First-principles data

At the r2SCAN level, MoCrB3 (space group Cmcm) shows a ΔEf of -0.38 eV/atom.

According to r2SCAN, La6Pd2In (space group Immm) has a ΔEf of -0.53 eV/atom.

According to r2SCAN, NaCuZrTe2S (space group C2/m) has a ΔEf of -1.04 eV/atom.

At the r2SCAN level, Zr5TaFe4 (space group P4/mmm) shows a ΔEf of 0.02 eV/atom.

At the r2SCAN+U level, K2CuNiO4 (space group Fdd2) shows a ΔEf of -1.07 eV/atom.

At the r2SCAN level, Ba3SrAg (space group P21/m) shows a ΔEf of -0.08 eV/atom.

At the r2SCAN+rVV10 level, Ba4O3 (space group R-3m) shows a ΔEf of -2.38 eV/atom.

At the r2SCAN level, Th6Mn23-type Y6Fe23 (space group Fm-3m) shows a ΔEf of -0.02 eV/atom.

At the r2SCAN+U level, PuCl3 (space group P63/m) shows a ΔEf of -2.46 eV/atom. In the lab, it shows a formation enthalpy of -229.8 kcal/mol, or -2.491 eV/atom (298 K).

According to r2SCAN, Li2Se2O7 (space group Pnma) has a ΔEf of -1.18 eV/atom.

At the r2SCAN level, La3Ag2 (space group I4/mmm) shows a ΔEf of -0.21 eV/atom.

At the r2SCAN+rVV10 level, C4H5N (space group Pnma) shows a ΔEf of -0.03 eV/atom.